DFT results

1. ZrSnTe4 [No. 36]: r2SCAN+rVV10 and r2SCAN strongest infrared line 162 cm-1, strongest infrared line's intensity 335 km/mol, total infrared intensity 702 km/mol, highest polar longitudinal frequency 225 cm-1
2. monoclinic InSe [C2/m]: r2SCAN+rVV10 and r2SCAN electron Frohlich coupling 0.489, electron polaron binding 12 meV, electron polaron mass 0.27 m_e, hole Frohlich coupling 0.538, hole polaron binding 13 meV, hole polaron mass 0.34 m_e
3. Ag2HgGeTe2Se2 [No. 5]: r2SCAN with spin–orbit coupling (remark: The undoped crystal's own electrons and holes change the coefficient by 10 μV/K or more up to 10¹⁸ per cm³ at 300 K, up to 10¹⁹ at 600 K and up to 10²⁰ at 900 K, and the second set's often at heavier doping and lower temperature too. Those values, of which some even have their sign reversed, hang on the gap, and on giving electrons and holes the same relaxation time. r2SCAN usually makes a gap too narrow. HSE06 gives these bands a gap of 0.46 eV) undoped conductivity over relaxation time (best conducting, 300 K) 0.070 ×10¹⁸ per Ω m s, undoped conductivity over relaxation time (best conducting, 600 K) 0.63 ×10¹⁸ per Ω m s, undoped conductivity over relaxation time (best conducting, 900 K) 1.8 ×10¹⁸ per Ω m s, undoped conductivity over relaxation time (second, 300 K) 0.046 ×10¹⁸ per Ω m s, undoped conductivity over relaxation time (second, 600 K) 0.53 ×10¹⁸ per Ω m s, undoped conductivity over relaxation time (second, 900 K) 1.8 ×10¹⁸ per Ω m s
4. HgCdTeS [R3m]: r2SCAN with spin–orbit coupling (remark: The undoped crystal's own electrons and holes change the coefficient by 10 μV/K or more up to 10¹⁹ per cm³ at 300 K, up to 10¹⁹ at 600 K and up to 10²⁰ at 900 K, and the second set's often at heavier doping and lower temperature too. Those values, of which some even have their sign reversed, hang on the gap, and on giving electrons and holes the same relaxation time. r2SCAN can close a real gap. HSE06 gives these bands a gap of 0.04 eV) undoped conductivity over relaxation time (300 K) 0.74 ×10¹⁸ per Ω m s, undoped conductivity over relaxation time (600 K) 2.1 ×10¹⁸ per Ω m s, undoped conductivity over relaxation time (900 K) 3.8 ×10¹⁸ per Ω m s
5. HgAs2 [P-3m1], electrons: r2SCAN with spin–orbit coupling (remark: The undoped crystal's own electrons and holes change the coefficient by 10 μV/K or more up to 10¹⁸ per cm³ at 300 K, up to 10¹⁹ at 600 K and up to 10²⁰ at 900 K, and the second set's often at heavier doping and lower temperature too. Those values hang on the gap, and on giving electrons and holes the same relaxation time. r2SCAN usually makes a gap too narrow. HSE06 gives these bands a gap of 0.26 eV) Seebeck coefficient at 900 K (doping 1e+18 per cm³) -82 μV/K, Seebeck coefficient at 900 K (doping 1e+19 per cm³) -118 μV/K, Seebeck coefficient at 900 K (doping 1e+20 per cm³) -210 μV/K, Seebeck coefficient at 900 K (doping 1e+21 per cm³) -98 μV/K
6. Th(NO3)2(OH)2·2H2O [No. 15], holes: r2SCAN with spin–orbit coupling (remark: The holes are so heavy that they may hop rather than move in bands, which the calculation assumes) Seebeck coefficient at 300 K (doping 1e+18 per cm³) 804 μV/K, Seebeck coefficient at 300 K (doping 1e+19 per cm³) 605 μV/K, Seebeck coefficient at 300 K (doping 1e+20 per cm³) 406 μV/K, Seebeck coefficient at 300 K (doping 1e+21 per cm³) 203 μV/K
7. GeS2 [I-42d], holes: r2SCAN with spin–orbit coupling Seebeck coefficient at 300 K (doping 1e+18 per cm³) 648 μV/K, Seebeck coefficient at 300 K (doping 1e+19 per cm³) 453 μV/K, Seebeck coefficient at 300 K (doping 1e+20 per cm³) 278 μV/K, Seebeck coefficient at 300 K (doping 1e+21 per cm³) 143 μV/K
8. Sr2CaP2 [No. 36]: r2SCAN+rVV10 and r2SCAN strongest Raman line 178 cm-1, strongest Raman line percent of area 13, strongest Raman line efficiency 120 ×10⁻⁹ per cm per sr, total Raman efficiency 890 ×10⁻⁹ per cm per sr, mean electronic permittivity 6.37
9. LaIr3Ge2 [No. 191]: r2SCAN highest mode slope 2.8 cm-1/GPa, highest mode Gruneisen parameter 2.05, least Gruneisen parameter of modes from 50 cm-1 -0.1, bulk modulus 192 GPa
10. Ca4Ta6O19 [No. 197]: r2SCAN vibrational free energy (50 K) 65 meV/atom, vibrational free energy (100 K) 63 meV/atom, vibrational free energy (200 K) 52 meV/atom, vibrational free energy (298 K) 33 meV/atom, vibrational free energy (600 K) -60 meV/atom, vibrational free energy (1000 K) -238 meV/atom
11. Ba2HoNbO6 (barium holmium niobate) [No. 225], electrons: r2SCAN with spin–orbit coupling Seebeck coefficient at 300 K (doping 1e+18 per cm³) -666 μV/K, Seebeck coefficient at 300 K (doping 1e+19 per cm³) -468 μV/K, Seebeck coefficient at 300 K (doping 1e+20 per cm³) -273 μV/K, Seebeck coefficient at 300 K (doping 1e+21 per cm³) -92 μV/K
12. CaZn2Al2 [No. 139]: r2SCAN (remark: without LO-TO splitting) highest zone-center phonon frequency 275 cm⁻¹
13. C8H6CdClN3O3S [No. 4], holes: r2SCAN with spin–orbit coupling Seebeck coefficient at 600 K (doping 1e+18 per cm³) 723 μV/K, Seebeck coefficient at 600 K (doping 1e+19 per cm³) 524 μV/K, Seebeck coefficient at 600 K (doping 1e+20 per cm³) 326 μV/K, Seebeck coefficient at 600 K (doping 1e+21 per cm³) 126 μV/K
14. Ag2BeSnSe4 [No. 82]: r2SCAN+rVV10 and r2SCAN strongest infrared line 468 cm-1, strongest infrared line's intensity 898 km/mol, total infrared intensity 1907 km/mol, highest polar longitudinal frequency 484 cm-1
15. InBr3 [C2/m]: r2SCAN+rVV10 and r2SCAN electron Frohlich coupling 1.85, electron polaron binding 40 meV, electron polaron mass 0.55 m_e, hole Frohlich coupling 4.02, hole polaron binding 89 meV, hole polaron mass 5.0 m_e
16. SrAg2O2 [No. 141]: r2SCAN electron Frohlich coupling 3.54, electron polaron binding 102 meV, hole Frohlich coupling 3.29, hole polaron binding 96 meV, hole polaron mass 2.9 m_e, mean longitudinal polar phonon 27 meV